Relaxed structures from a DFT study of a Si dangling bond (backed by three Si) near the interface of HfSiO4 on Si(001)

They can include metastable forms and reference structures, such as a clean host or a free molecule. Learned potentials proposed many of the starting structures, and made any amorphous part.

A reaction's end (ClH5Hf19O89Si123), relaxed in r2SCAN:
237
Lattice="10.8885 0 0 0 10.8885 0 -1.2979 0.0441 32.6726" pbc="T T T"
O 1.196 3.928 0.089
O 3.61 6.821 0.089
O 9.264 1.458 0.174
Si 5.698 10.195 0.337
Si 0.27 5.243 0.451
Si 4.828 5.769 0.454
Si 10.361 0.348 0.72
Si 8.115 2.548 0.67
Si 2.577 7.951 0.723
Si 2.283 2.885 0.764
Si 7.438 8.576 0.778
Si 6.477 1.228 1.729
Si 9.348 4.215 1.752
Si 3.885 9.553 1.83
Si 3.844 4.151 1.92
Si 6.412 6.832 1.9
Si 9.193 9.589 1.947
Si 1.115 6.751 2.05
Si 1.058 1.407 2.065
Si 5.193 2.668 3.145
Si 7.893 5.472 3.138
Si 10.569 8.172 3.246
Si 2.486 10.868 3.232
Si 7.832 0.05 3.298
Si 10.583 2.848 3.298
Si 5.089 8.167 3.318
Si 2.499 5.441 3.388
Si 6.56 4.062 4.517
Si 3.806 1.382 4.583
Si 9.22 1.434 4.615
Si 9.195 6.821 4.59
Si 1.091 9.525 4.585
Si 6.491 9.539 4.638
Si 1.081 4.107 4.691
Si 3.805 6.828 4.724
Si 10.613 0.035 5.922
Si 5.214 5.424 5.949
Si 5.141 0.028 5.977
Si 2.446 2.713 5.987
Si 7.876 2.764 5.979
Si 10.577 5.488 5.977
Si 2.415 8.197 6.014
Si 7.862 8.176 5.978
Si 1.073 1.36 7.342
Si 6.515 1.39 7.321
Si 3.82 4.094 7.31
Si 9.237 4.117 7.35
Si 1.046 6.836 7.342
Si 9.25 9.558 7.291
Si 6.527 6.8 7.353
Si 3.786 9.562 7.359
Si 2.427 0.021 8.727
Si 7.882 0.015 8.654
Si -0.286 2.741 8.694
Si 5.169 2.75 8.681
Si 2.442 5.466 8.651
Si 7.888 5.462 8.731
Si -0.299 8.206 8.681
Si 5.151 8.178 8.7
Si 3.822 1.402 10.043
Si 9.213 1.372 10.035
Si 1.103 4.114 10.031
Si 6.541 9.547 10.043
Si 6.507 4.096 10.075
Si 3.769 6.817 10.052
Si 9.248 6.855 10.059
Si 1.059 9.53 10.068
Si 5.183 0.037 11.39
Si 7.847 2.703 11.425
Si 2.492 2.783 11.393
Si -0.255 5.491 11.378
Si 5.138 5.473 11.416
Si 2.417 8.168 11.437
Si 7.883 8.192 11.434
Si -0.322 10.896 11.386
Si 1.101 1.381 12.635
Si 9.244 4.119 12.667
Si 3.828 9.558 12.724
Si 3.826 4.125 12.834
Si 1.066 6.808 12.832
Si 6.491 6.833 12.774
Si 9.229 9.561 12.81
Si 6.486 1.357 12.852
Si -0.232 2.759 13.93
Si 2.438 0.044 14.007
Si 7.851 5.404 14.048
Si 5.165 8.249 14.148
Si 5.151 2.748 14.245
Si 2.465 5.479 14.21
Si -0.324 8.178 14.174
Si 7.847 10.868 14.218
Si 9.318 1.455 15.297
Si 1.05 4.041 15.42
Si 9.084 6.826 15.439
Si 1.149 9.572 15.409
Si 3.664 1.382 15.507
Si 6.599 4.079 15.579
Si 3.854 6.874 15.555
Si 6.519 9.499 15.691
Si -0.129 0.204 16.614
Si -0.502 5.304 16.588
Si 5.621 5.879 16.72
Si 8.354 2.973 16.793
Si 2.735 8.531 16.823
Si 4.895 10.795 16.827
Si 2.013 2.452 16.886
Si 7.316 7.549 16.891
O 9.358 4.205 17.257
O 0.899 1.284 17.385
O 3.846 9.645 17.531
H 9.978 10.343 17.627
O 0.322 6.183 17.675
O 5.353 0.827 18.11
O 8.19 2.042 18.092
H 5.25 5.523 18.112
O 2.069 8.211 18.286
O 2.382 2.997 18.365
O 7.62 7.545 18.506
Hf 0.573 7.173 19.313
O 3.143 0.651 19.615
Si 4.776 1.007 19.606
O -0.325 0.46 19.829
O 9.902 8.57 19.769
Hf 8.827 1.729 19.945
Hf 3.185 9.422 19.88
Hf 1.507 2.107 19.964
O 9.801 5.894 20.005
O -0.127 3.269 20.136
O 4.145 7.74 20.093
O 5.083 2.454 20.23
O 4.324 5.053 20.245
O 7.502 0.392 20.298
O 1.934 6.257 20.326
O 1.26 9.226 20.336
O 8.309 3.645 20.434
Hf 8.233 7.298 20.366
Si -0.24 9.852 20.5
O 5.193 10.544 20.47
Si 9.7 4.394 20.712
Si 3.506 6.375 20.733
Si 4.23 3.627 21.003
O 2.689 3.178 21.083
O 7.594 8.996 21.274
Si 6.613 10.37 21.439
O 7.035 6.233 21.657
O 1.38 0.958 21.87
O 3.16 9.767 22.044
O 9.324 1.677 22.093
O -0.638 9.918 22.062
O 9.938 4.731 22.289
O 3.612 6.57 22.315
O 9.287 7.366 22.351
O 4.89 3.892 22.496
O 5.731 9.253 22.603
Si 2.66 0.304 22.7
O 6.908 0.579 22.65
O 3.83 1.361 22.903
Si 8.011 1.685 23.109
Si 9.65 6.034 23.22
Hf 7.338 8.011 23.196
Hf -0.187 0.417 23.295
Hf 6.537 5.052 23.326
Hf 4.12 8.201 23.31
O 7.321 3.121 23.361
O 5.726 6.975 23.898
O 2.073 7.991 24.014
O 8.239 5.904 24.055
O 1.84 10.915 24.085
Hf 4.565 2.685 24.188
O 0.042 6.17 24.173
O 8.903 1.02 24.34
O 7.83 9.148 24.665
Si 1.333 6.818 24.877
O -0.241 10.038 24.931
O 5.656 1.304 25.015
O 3.956 9.255 25.126
O 5.614 4.382 25.17
O 2.44 5.675 25.224
O 3.006 3.119 25.319
Hf 1.728 9.439 25.7
Hf 8.862 10.345 25.771
Si 2.53 4.391 26.207
O 0.935 7.689 26.183
Si 5.9 1.093 26.575
Si 4.514 9.267 26.652
O 7.449 0.701 26.894
O -1.039 1.205 26.936
O 1.07 4.27 26.929
O 5.614 8.126 26.979
O 5.071 10.712 27.083
Hf 5.707 4.415 27.211
O 1.216 10.648 27.196
O 5.616 2.484 27.315
O 9.039 9.224 27.388
O 3.589 4.597 27.451
O 3.141 9.081 27.476
O 7.63 4.711 27.718
Si 0.217 0.783 27.81
O 1.14 2.014 28.409
Si 5.802 7.657 28.547
Hf 8.428 1.128 28.637
O 5.179 6.157 28.644
Hf 0.617 4.098 28.778
O 7.401 7.684 28.845
O 9.583 3.218 28.863
Si 8.483 8.902 28.86
Si 8.663 4.614 28.959
O -0.905 5.623 29.025
O 3.517 0.807 29.104
O -0.597 0.302 29.167
O 7.816 10.276 29.414
O 4.953 8.644 29.49
Si 2.3 1.686 29.607
O 5.282 3.815 29.553
O 1.64 5.717 29.631
Hf 3.301 9.728 29.62
Hf 3.696 5.034 29.718
O 7.23 2.098 29.793
O -1.123 8.512 29.827
O 1.541 8.759 29.837
O 2.425 3.3 29.907
O 7.755 4.58 30.311
Si 6.588 3.424 30.435
Hf 0.188 7.031 30.362
O 1.533 0.685 30.636
Hf 0.171 10.102 30.75
H 6.341 10.384 30.703
O 6.064 10.917 31.467
O 3.981 5.378 31.608
O 3.656 10.009 31.575
H 6.859 0.527 31.707
O -0.889 6.086 31.704
Cl 6.996 7.679 31.796
O 6.168 3.223 31.973
O 0.443 8.44 32.042
O -1.1 10.775 32.042
H 1.697 2.232 32.347

A reaction's end (ClH5Hf19O89Si123), relaxed in r2SCAN:
237
Lattice="10.8885 0 0 0 10.8885 0 -1.2979 0.0441 32.6726" pbc="T T T"
O 3.613 6.885 0.045
O 0.962 3.799 0.14
O 9.214 1.431 0.151
Si 0.156 5.252 0.381
Si 4.798 5.795 0.414
Si 5.524 10.355 0.527
Si 8.118 2.552 0.644
Si 10.332 0.368 0.695
Si 2.161 2.871 0.749
Si 2.516 7.932 0.718
Si 7.298 8.8 0.78
Si 6.45 1.325 1.775
Si 9.358 4.154 1.818
Si 6.429 6.87 1.787
Si 3.765 4.168 1.854
Si 3.766 9.543 1.881
Si 9.169 9.606 1.915
Si 1.038 6.72 2.009
Si 1.004 1.39 2.1
Si 5.125 2.736 3.143
Si 7.867 5.479 3.095
Si 10.526 8.165 3.219
Si 7.811 0.07 3.291
Si 5.086 8.157 3.275
Si 2.417 10.875 3.279
Si 10.537 2.8 3.357
Si 2.443 5.443 3.354
Si 6.511 4.113 4.505
Si 3.771 1.403 4.581
Si 9.154 6.82 4.57
Si 1.027 9.511 4.597
Si 6.463 9.546 4.615
Si 9.182 1.412 4.661
Si 1.051 4.103 4.69
Si 3.771 6.826 4.684
Si 5.168 5.443 5.949
Si 5.112 0.037 5.96
Si 10.569 0.016 5.955
Si 2.414 2.723 5.995
Si 7.825 2.785 5.966
Si 10.544 5.493 5.963
Si 2.386 8.192 5.997
Si 7.829 8.18 5.964
Si 1.041 1.363 7.345
Si 6.48 1.4 7.313
Si 3.789 4.102 7.315
Si 9.202 4.125 7.338
Si 1.018 6.834 7.333
Si 6.491 6.813 7.346
Si 9.21 9.544 7.308
Si 3.754 9.568 7.341
Si 2.401 0.024 8.722
Si 7.847 0.023 8.652
Si -0.321 2.748 8.688
Si 5.139 2.755 8.681
Si 2.409 5.469 8.653
Si 7.856 5.471 8.722
Si -0.325 8.2 8.683
Si 5.119 8.19 8.694
Si 3.793 1.405 10.041
Si 9.185 1.377 10.032
Si 1.071 4.116 10.03
Si 3.741 6.824 10.046
Si 6.508 9.556 10.042
Si 6.482 4.1 10.071
Si 9.221 6.852 10.059
Si 1.033 9.532 10.064
Si 5.156 0.044 11.393
Si 7.822 2.709 11.424
Si 2.463 2.786 11.392
Si -0.283 5.492 11.381
Si 5.114 5.479 11.41
Si 2.393 8.173 11.435
Si 7.858 8.198 11.429
Si -0.346 10.901 11.381
Si 1.076 1.384 12.636
Si 9.221 4.119 12.671
Si 3.804 9.562 12.724
Si 3.804 4.129 12.83
Si 1.043 6.812 12.83
Si 6.469 6.836 12.77
Si 9.206 9.566 12.806
Si 6.464 1.363 12.852
Si -0.254 2.762 13.935
Si 2.416 0.048 14.008
Si 7.831 5.408 14.05
Si 5.146 8.252 14.143
Si 5.131 2.756 14.244
Si 2.446 5.484 14.207
Si -0.344 8.185 14.171
Si 7.829 10.875 14.217
Si 9.298 1.458 15.306
Si 1.034 4.044 15.421
Si 9.07 6.83 15.438
Si 1.129 9.576 15.411
Si 3.649 1.386 15.505
Si 6.581 4.083 15.584
Si 3.837 6.878 15.552
Si 6.503 9.5 15.686
Si -0.145 0.209 16.62
Si -0.515 5.311 16.589
Si 5.605 5.886 16.721
Si 8.34 2.981 16.802
Si 2.721 8.536 16.82
Si 4.883 10.797 16.821
Si 2.001 2.455 16.885
Si 7.305 7.552 16.89
O 9.343 4.216 17.26
O 0.887 1.289 17.389
O 3.832 9.65 17.53
H 9.965 10.352 17.639
O 0.313 6.186 17.679
O 5.354 0.821 18.106
O 8.189 2.059 18.112
H 5.232 5.534 18.112
O 2.062 8.216 18.286
O 2.378 2.996 18.365
O 7.62 7.547 18.505
Hf 0.579 7.172 19.315
O 3.151 0.651 19.62
Si 4.784 1.006 19.602
O -0.313 0.465 19.84
O 9.91 8.574 19.771
Hf 3.191 9.422 19.877
Hf 8.838 1.737 19.956
Hf 1.517 2.107 19.967
O 9.808 5.894 20.012
O -0.117 3.271 20.145
O 4.158 7.742 20.062
O 5.094 2.457 20.217
O 4.333 5.058 20.237
O 7.518 0.394 20.302
O 1.947 6.265 20.33
O 1.269 9.228 20.344
Hf 8.243 7.301 20.359
O 8.322 3.649 20.466
Si -0.231 9.854 20.505
O 5.205 10.547 20.472
Si 9.716 4.398 20.727
Si 3.523 6.386 20.721
Si 4.244 3.63 20.991
O 2.706 3.175 21.084
O 7.596 8.995 21.274
Si 6.624 10.372 21.438
O 7.048 6.241 21.657
O 1.395 0.958 21.883
O 3.175 9.759 22.048
O 9.344 1.672 22.112
O -0.626 9.916 22.068
O 9.974 4.742 22.3
O 3.647 6.596 22.301
O 9.303 7.371 22.353
O 4.917 3.894 22.477
O 5.737 9.254 22.617
Si 2.679 0.299 22.7
O 6.924 0.573 22.652
O 3.86 1.344 22.903
Si 8.029 1.67 23.126
Si 9.674 6.046 23.227
Hf 7.35 8.009 23.192
Hf -0.171 0.409 23.302
Hf 6.564 5.05 23.318
Hf 4.138 8.199 23.336
O 7.336 3.109 23.367
O 5.744 6.974 23.91
O 2.08 7.997 24.004
O 8.259 5.903 24.054
O 1.868 10.91 24.093
Hf 4.627 2.674 24.16
O 0.053 6.191 24.198
O 8.918 0.989 24.352
O 7.854 9.139 24.661
Si 1.371 6.812 24.877
O -0.207 10.01 24.941
O 5.749 1.32 24.992
O 5.646 4.394 25.15
O 2.482 5.663 25.185
O 3.949 9.194 25.214
O 3.068 3.106 25.29
Hf 1.735 9.44 25.695
Hf 8.889 10.305 25.793
Si 2.585 4.379 26.172
O 1.019 7.671 26.208
Si 5.963 1.113 26.556
Si 4.544 9.31 26.724
O 7.478 0.637 26.914
O -1.009 1.145 26.933
O 1.123 4.243 26.882
O 5.039 10.799 27.048
O 5.723 8.258 27.097
Hf 5.763 4.441 27.187
O 1.257 10.614 27.226
O 5.735 2.514 27.289
O 3.645 4.594 27.413
O 9.042 9.122 27.377
O 3.247 9.094 27.643
O 7.678 4.78 27.674
Si 0.252 0.765 27.818
O 1.176 2.009 28.387
O 5.194 6.203 28.626
Si 5.852 7.683 28.622
Hf 8.447 1.105 28.664
Hf 0.654 4.108 28.731
O 9.616 3.219 28.793
Si 8.717 4.623 28.906
Si 8.544 8.878 28.883
O -0.849 5.629 28.975
O 7.431 7.68 29.022
O 3.6 0.88 29.078
O -0.554 0.312 29.183
O 7.891 10.255 29.423
O 5.339 3.843 29.512
O 1.734 5.742 29.484
Si 2.346 1.706 29.578
Hf 3.729 5.04 29.677
O 5.035 8.623 29.682
Hf 3.36 9.832 29.693
O 7.223 2.062 29.793
O -1.039 8.507 29.822
O 2.439 3.316 29.893
O 1.667 8.795 29.942
O 7.817 4.538 30.255
Hf 0.332 7.029 30.321
Si 6.627 3.417 30.412
O 1.641 0.625 30.577
Hf 0.19 10.1 30.766
H 5.775 8.791 30.923
O 3.967 5.417 31.565
O -0.449 5.919 31.644
H 7.138 8.098 31.587
O 3.906 10.257 31.598
O 6.436 8.787 31.735
O 6.184 3.254 31.948
O 0.399 8.457 32.045
O -1.05 10.832 32.044
H 1.554 2.209 32.318
Cl 7.864 6.537 32.482

A reaction's end (ClH5Hf19O89Si123), relaxed in r2SCAN:
237
Lattice="10.8885 0 0 0 10.8885 0 -1.2979 0.0441 32.6726" pbc="T T T"
O 9.247 1.361 0.124
O 1.212 3.916 0.065
O 3.713 6.767 0.124
Si 0.24 5.193 0.445
Si 5.613 10.166 0.417
Si 8.11 2.448 0.598
Si 4.833 5.582 0.551
Si 10.337 0.27 0.681
Si 2.593 7.867 0.718
Si 2.267 2.859 0.776
Si 7.396 8.545 0.787
Si 6.471 1.189 1.73
Si 9.323 4.131 1.723
Si 6.415 6.759 1.912
Si 3.843 9.483 1.864
Si 9.184 9.525 1.932
Si 1.022 1.358 2.035
Si 3.782 4.081 2.026
Si 1.111 6.687 2.043
Si 7.909 5.414 3.138
Si 5.192 2.613 3.174
Si 10.571 8.123 3.237
Si 2.459 10.845 3.23
Si 10.568 2.797 3.287
Si 5.092 8.105 3.328
Si 7.823 10.879 3.288
Si 2.464 5.41 3.442
Si 6.558 4.025 4.524
Si 3.799 1.329 4.595
Si 9.208 1.386 4.606
Si 9.202 6.77 4.588
Si 1.08 9.487 4.583
Si 6.484 9.492 4.642
Si 1.048 4.055 4.709
Si 3.793 6.795 4.746
Si 10.603 10.885 5.921
Si 2.437 2.671 5.99
Si 7.871 2.72 5.98
Si 5.21 5.386 5.957
Si 10.564 5.445 5.995
Si 7.862 8.13 5.973
Si 2.405 8.171 6.025
Si 5.133 10.867 5.987
Si 1.063 1.322 7.344
Si 6.506 1.352 7.322
Si 3.811 4.057 7.312
Si 1.04 6.801 7.347
Si 9.243 9.519 7.29
Si 9.223 4.076 7.359
Si 6.524 6.764 7.356
Si 3.777 9.527 7.373
Si -0.291 2.707 8.698
Si 5.163 2.716 8.681
Si 2.438 5.434 8.654
Si 7.88 5.428 8.737
Si 5.148 8.144 8.704
Si -0.305 8.175 8.684
Si 2.42 10.88 8.734
Si 7.877 10.87 8.653
Si 9.207 1.341 10.036
Si 3.815 1.375 10.046
Si 1.097 4.085 10.032
Si 6.535 9.519 10.045
Si 6.497 4.066 10.079
Si 3.764 6.786 10.054
Si 9.241 6.825 10.06
Si 1.052 9.501 10.071
Si 7.842 2.677 11.425
Si 2.489 2.761 11.395
Si 5.134 5.449 11.419
Si -0.258 5.466 11.378
Si 2.414 8.143 11.437
Si 7.88 8.167 11.435
Si -0.326 10.871 11.388
Si 5.179 10.9 11.391
Si 1.096 1.361 12.634
Si 9.237 4.097 12.666
Si 3.823 9.536 12.724
Si 3.822 4.106 12.837
Si 1.062 6.787 12.832
Si 6.486 6.814 12.775
Si 9.224 9.539 12.811
Si 6.481 1.335 12.851
Si -0.234 2.743 13.927
Si 2.436 0.027 14.004
Si 7.85 5.389 14.048
Si 5.163 8.232 14.149
Si 5.15 2.733 14.242
Si 2.465 5.465 14.211
Si -0.325 8.159 14.173
Si 7.844 10.85 14.216
Si 9.312 1.441 15.292
Si 1.044 4.031 15.415
Si 9.079 6.814 15.44
Si 1.146 9.557 15.404
Si 3.662 1.372 15.5
Si 6.595 4.068 15.577
Si 3.851 6.864 15.56
Si 6.514 9.489 15.691
Si -0.132 0.192 16.606
Si -0.502 5.298 16.59
Si 5.62 5.867 16.723
Si 8.352 2.965 16.785
Si 2.735 8.529 16.825
Si 4.894 10.795 16.826
Si 2.01 2.444 16.876
Si 7.313 7.541 16.894
O 9.359 4.195 17.25
O 0.899 1.273 17.362
O 3.845 9.646 17.526
H 9.979 10.332 17.623
O 0.323 6.181 17.673
O 5.351 0.837 18.102
O 8.185 2.032 18.08
H 5.248 5.507 18.113
O 2.375 2.999 18.349
O 2.065 8.218 18.283
O 7.618 7.551 18.505
Hf 0.57 7.18 19.311
O 3.147 0.671 19.608
Si 4.779 1.026 19.601
O -0.319 0.476 19.816
O 9.906 8.587 19.759
Hf 8.832 1.741 19.936
Hf 3.186 9.444 19.885
Hf 1.512 2.131 19.97
O 9.8 5.912 20.002
O -0.118 3.295 20.136
O 4.143 7.76 20.096
O 5.088 2.473 20.227
O 4.335 5.072 20.246
O 7.505 0.41 20.29
O 1.937 6.267 20.318
O 1.263 9.24 20.335
O 8.312 3.66 20.408
Hf 8.232 7.318 20.373
Si -0.238 9.869 20.491
O 5.198 10.566 20.466
Si 9.696 4.411 20.707
Si 3.507 6.389 20.733
Si 4.242 3.646 21.009
O 2.698 3.203 21.079
O 7.6 9.022 21.275
Si 6.618 10.397 21.44
O 7.037 6.257 21.655
O 1.388 0.987 21.856
O 3.166 9.803 22.036
O 9.329 1.703 22.073
O -0.636 9.944 22.051
O 9.921 4.752 22.286
O 3.609 6.584 22.313
O 9.293 7.391 22.345
O 4.891 3.914 22.505
O 6.917 0.618 22.642
O 5.737 9.289 22.6
Si 2.666 0.339 22.697
O 3.825 1.401 22.927
Si 8.019 1.729 23.096
Si 9.648 6.059 23.217
Hf 7.345 8.046 23.203
Hf -0.185 0.448 23.28
O 7.353 3.176 23.335
Hf 6.538 5.081 23.337
Hf 4.121 8.226 23.294
O 5.724 7.015 23.888
O 2.071 8.007 23.996
O 1.83 0.057 24.068
O 8.238 5.949 24.058
Hf 4.548 2.737 24.218
O 0.044 6.184 24.165
O 8.916 1.081 24.33
O 7.837 9.201 24.657
Si 1.328 6.844 24.87
O -0.246 10.077 24.912
O 5.704 1.387 25.001
O 3.934 9.306 25.084
O 5.614 4.426 25.175
O 2.431 5.705 25.24
O 3.011 3.164 25.379
Hf 1.724 9.468 25.673
Hf 8.864 10.411 25.76
O 0.921 7.727 26.165
Si 2.527 4.445 26.253
Si 5.898 1.152 26.569
Si 4.538 9.299 26.594
O 5.676 8.162 26.819
O 7.441 0.749 26.91
O -1.028 1.23 26.95
O 1.065 4.311 26.968
O 5.044 10.764 27.014
O 1.257 10.705 27.148
Hf 5.691 4.46 27.24
O 5.548 2.526 27.309
O 3.185 9.066 27.45
O 9.115 9.301 27.368
O 3.578 4.695 27.497
O 7.63 4.678 27.738
Si 0.244 0.803 27.803
O 1.159 2.028 28.425
Si 5.917 7.729 28.39
O 5.248 6.256 28.597
Hf 8.435 1.126 28.659
O 7.508 7.69 28.716
Hf 0.629 4.092 28.814
Si 8.542 8.945 28.826
O 9.594 3.202 28.914
Si 8.656 4.585 28.983
O -0.928 5.612 29.048
O 3.49 0.796 29.139
O -0.545 0.305 29.168
O 5.204 8.874 29.257
O 7.872 10.288 29.421
O 5.274 3.932 29.543
Si 2.307 1.722 29.648
Hf 3.419 9.695 29.553
O 7.151 2.109 29.71
O 1.597 5.734 29.698
Hf 3.695 5.183 29.781
O -1.093 8.527 29.813
O 1.573 8.896 29.788
O 2.437 3.348 29.897
O 7.754 4.554 30.341
Si 6.553 3.425 30.404
Hf 0.103 7.008 30.363
O 3.677 7.354 30.546
O 1.514 0.807 30.734
Hf 0.252 10.14 30.725
H 4.594 7.576 30.815
H 3.15 7.305 31.388
O 3.864 10.085 31.535
O -0.971 6.086 31.726
Cl 6.784 7.706 31.68
O 3.943 5.062 31.753
O 6.14 3.144 31.933
O 0.547 8.355 31.995
O -1.057 10.642 32.078
H 1.766 2.248 32.4

A reaction's end (ClH5Hf19O89Si123), relaxed in r2SCAN:
237
Lattice="10.8885 0 0 0 10.8885 0 -1.2979 0.0441 32.6726" pbc="T T T"
O 3.544 6.84 0.035
O 1.219 3.944 0.088
O 9.239 1.441 0.156
Si 0.248 5.22 0.468
Si 4.787 5.825 0.453
Si 5.533 10.356 0.526
Si 8.092 2.515 0.62
Si 10.35 0.367 0.699
Si 2.511 7.947 0.729
Si 7.408 8.905 0.683
Si 2.295 2.905 0.786
Si 9.306 4.212 1.721
Si 6.446 6.994 1.742
Si 6.445 1.327 1.8
Si 3.827 4.211 1.935
Si 3.767 9.578 1.875
Si 9.196 9.651 1.976
Si 1.021 1.452 2.062
Si 1.069 6.757 2.069
Si 7.86 5.561 3.052
Si 5.18 2.768 3.189
Si 2.423 0.041 3.264
Si 7.826 0.111 3.321
Si 10.548 2.886 3.296
Si 5.101 8.212 3.273
Si 10.546 8.211 3.262
Si 2.478 5.482 3.405
Si 6.557 4.17 4.51
Si 3.787 1.435 4.587
Si 9.204 1.489 4.638
Si 9.16 6.851 4.572
Si 1.057 9.568 4.609
Si 6.471 9.588 4.63
Si 1.052 4.141 4.693
Si 3.807 6.886 4.703
Si 10.584 0.079 5.943
Si 5.123 0.075 5.975
Si 2.42 2.754 5.992
Si 7.858 2.84 5.974
Si 5.198 5.489 5.955
Si 10.551 5.53 5.97
Si 2.41 8.243 6.009
Si 7.837 8.214 5.967
Si 6.499 1.446 7.309
Si 3.803 4.141 7.304
Si 1.032 6.877 7.329
Si 9.223 9.593 7.293
Si 1.055 1.401 7.353
Si 9.222 4.166 7.358
Si 6.51 6.851 7.362
Si 3.772 9.608 7.361
Si 7.859 0.061 8.649
Si 2.421 5.506 8.647
Si 2.411 0.06 8.732
Si -0.305 2.782 8.7
Si 5.15 2.793 8.677
Si 7.87 5.507 8.736
Si -0.315 8.244 8.675
Si 5.134 8.224 8.707
Si 3.808 1.441 10.042
Si 9.195 1.407 10.035
Si 1.089 4.152 10.032
Si 3.751 6.854 10.05
Si 6.524 9.591 10.046
Si 6.49 4.133 10.075
Si 9.236 6.894 10.06
Si 1.043 9.564 10.067
Si -0.338 0.04 11.385
Si 5.166 0.075 11.394
Si 7.829 2.736 11.425
Si 2.476 2.817 11.394
Si -0.271 5.526 11.379
Si 5.12 5.507 11.414
Si 2.4 8.201 11.438
Si 7.869 8.23 11.432
Si 1.087 1.41 12.635
Si 9.23 4.148 12.667
Si 3.813 9.59 12.723
Si 3.813 4.154 12.835
Si 1.051 6.839 12.833
Si 6.478 6.863 12.77
Si 9.215 9.593 12.812
Si 6.472 1.389 12.855
Si -0.246 2.786 13.931
Si 2.422 0.071 14.009
Si 7.835 5.43 14.047
Si 5.152 8.276 14.143
Si 5.136 2.777 14.248
Si 2.449 5.505 14.209
Si -0.338 8.207 14.174
Si 7.834 10.898 14.22
Si 9.306 1.481 15.301
Si 1.04 4.06 15.423
Si 9.073 6.848 15.436
Si 1.136 9.596 15.412
Si 3.654 1.403 15.51
Si 3.842 6.898 15.548
Si 6.587 4.102 15.583
Si 6.51 9.52 15.688
Si -0.142 0.227 16.618
Si -0.515 5.324 16.585
Si 5.606 5.904 16.717
Si 8.343 2.994 16.802
Si 2.723 8.548 16.82
Si 4.885 10.808 16.823
Si 2.005 2.47 16.891
Si 7.307 7.566 16.888
O 9.344 4.231 17.26
O 0.887 1.304 17.394
O 3.837 9.658 17.528
H 9.96 10.367 17.627
O 0.315 6.201 17.669
O 5.351 0.831 18.111
O 8.19 2.063 18.104
H 5.231 5.553 18.108
O 2.064 8.22 18.284
O 2.382 3.002 18.372
O 7.617 7.547 18.502
Hf 0.576 7.172 19.313
O 3.143 0.644 19.618
Si 4.775 1.001 19.607
O -0.323 0.454 19.833
O 9.902 8.565 19.766
Hf 3.187 9.414 19.883
Hf 8.828 1.726 19.953
Hf 1.508 2.098 19.963
O 9.806 5.884 20.003
O -0.128 3.258 20.136
O 4.152 7.731 20.066
O 5.084 2.446 20.233
O 4.327 5.043 20.242
O 7.506 0.381 20.296
O 1.942 6.253 20.319
O 1.26 9.217 20.342
Hf 8.236 7.285 20.356
O 8.312 3.64 20.457
Si -0.241 9.845 20.5
O 5.194 10.534 20.467
Si 9.707 4.387 20.717
Si 3.516 6.372 20.719
Si 4.229 3.618 21.002
O 2.689 3.167 21.087
O 7.586 8.979 21.265
Si 6.615 10.355 21.432
O 7.038 6.219 21.652
O 1.383 0.943 21.877
O 3.166 9.75 22.047
O 9.328 1.662 22.104
O -0.642 9.904 22.061
O 9.963 4.726 22.291
O 3.63 6.577 22.299
O 9.29 7.353 22.347
O 4.895 3.879 22.492
O 6.912 0.553 22.649
O 5.725 9.234 22.606
Si 2.666 0.289 22.7
O 3.838 1.345 22.899
Si 8.017 1.652 23.121
Si 9.658 6.026 23.22
Hf 7.334 7.987 23.182
Hf -0.18 0.39 23.3
Hf 6.546 5.03 23.318
Hf 4.125 8.182 23.331
O 7.316 3.085 23.375
O 5.728 6.95 23.9
O 8.244 5.881 24.047
O 2.071 7.969 24
O 1.858 10.894 24.091
Hf 4.596 2.658 24.181
O 0.035 6.169 24.192
O 8.91 0.969 24.342
O 7.831 9.115 24.65
Si 1.349 6.792 24.873
O -0.219 9.982 24.922
O 5.682 1.264 24.995
O 5.624 4.372 25.16
O 2.451 5.636 25.194
O 3.944 9.17 25.204
O 3.039 3.088 25.32
Hf 1.74 9.411 25.697
Hf 8.882 10.274 25.774
Si 2.547 4.363 26.192
O 0.993 7.651 26.201
Si 5.923 1.062 26.557
Si 4.524 9.245 26.726
O 7.458 0.624 26.881
O -1.025 1.104 26.919
O 1.089 4.238 26.915
O 5.669 8.153 27.08
O 5.049 10.72 27.078
Hf 5.725 4.399 27.195
O 1.254 10.606 27.195
O 5.656 2.471 27.271
O 3.599 4.589 27.442
O 9.046 9.089 27.351
O 3.197 9.052 27.611
O 7.646 4.696 27.689
Si 0.239 0.732 27.804
O 1.158 1.971 28.395
Hf 8.426 1.022 28.637
Si 5.839 7.624 28.627
O 5.18 6.136 28.664
O 9.605 3.125 28.775
Hf 0.625 4.05 28.76
Si 8.53 8.809 28.848
Si 8.686 4.51 28.915
O 7.436 7.601 28.939
O 3.548 0.8 29.104
O -0.897 5.531 29.052
O -0.563 0.246 29.16
O 7.874 10.182 29.382
O 5.273 3.781 29.524
Si 2.314 1.656 29.6
O 1.649 5.683 29.63
O 5.019 8.576 29.644
O 7.11 1.91 29.724
Hf 3.686 5.005 29.687
Hf 3.382 9.741 29.71
O -1.04 8.451 29.786
O 2.428 3.273 29.893
O 1.65 8.757 29.983
O 7.804 4.32 30.253
Si 6.561 3.263 30.372
Hf 0.211 6.985 30.417
O 1.559 0.665 30.642
Hf 0.186 10.084 30.758
H 6.137 9.038 31.081
O 3.978 5.386 31.609
O 3.856 10.258 31.611
O -0.927 6.073 31.721
H 5.719 5.673 31.825
O 6.733 9.118 31.844
O 6.104 3.117 31.909
Cl 6.869 6.281 31.928
O 0.35 8.422 32.067
O -1.045 10.806 32.054
H 1.722 2.241 32.38
